Simulation summary

MgSc2Sn2 (space group #127), (100) surface, 11.1 Å thick
functional: v2-sregTM
E_vac − EF: 3.44 eV

AgCu2Al (space group #99), (110) surface, 4.3 Å thick
functional: GAM
E_vac − EF: 4.42 eV

HfZrN2 (space group P63/mmc), (11-20) surface, 6.3 Å film
functional: r²SCAN
E_vac − EF: 3.35 eV

LaIr4B4 (space group #86), (001) surface, 4.0 Å thick
functional: rev-vdW-DF2
E_vac − EF: 4.80 eV

Y3Ni2AuIn3 (space group P-62m), (10-10) surface, 19.5 Å film
functional: HSE06
E_vac − EF: 3.47 eV

Y6MoSb2 (space group #189), (10-10) surface, 14.0 Å thick
functional: LDA
E_vac − EF: 3.20 eV

Pt5PdCu6 (space group #10), (001) surface, 6.5 Å thick
functional: LDA
E_vac − EF: 5.77 eV

PtNi2, (001) film, thickness ≈ 11 Å, Cu substituted for the outermost Ni
functional: HSE06
remark: doubtful: the cells may be in different spin or electronic states, so their differences needn't come from the stated change
E_vac − EF: 4.83 eV

Mn2Pt6Ni (space group #69), (010) surface, 11.3 Å thick
functional: SOGGA
remark: not the ground state
E_vac − EF: 5.33 eV

Hf2RuSi2 (space group #12), (010) surface, 4.0 Å thick
functional: optB88-vdW
E_vac − EF: 4.63 eV

Ni3Au2CuSn6 (space group P-31m), (11-20) surface, 7.0 Å film
functional: PBEsol
E_vac − EF: 4.23 eV

ordered LaP0.8As0.2, (001) film, ~11 Å slab cut parallel to {110} of the cubic parent structure, with Ce occupying the outermost La sites
functional: PBEsol+SOC
E_vac − EF: 3.37 eV

Ru3Rh2CoAl6 (space group #71), (001) surface, 6.3 Å thick
functional: HSE03
E_vac − EF: 4.73 eV

Ti3Ga (space group Pmmn), (100) surface, 6.9 Å film
functional: HISS
E_vac − EF: 4.55 eV

Cu2Al, (10-10) film, ~11 Å slab cut parallel to {211} of the cubic parent structure, with Ag occupying the outermost Al sites
functional: r²SCAN
E_vac − EF: 4.32 eV

Mg3Pt7 (space group C2/m), (100) surface, 13.9 Å film
functional: r2SCAN+D3(BJ)
E_vac − EF: 4.14 eV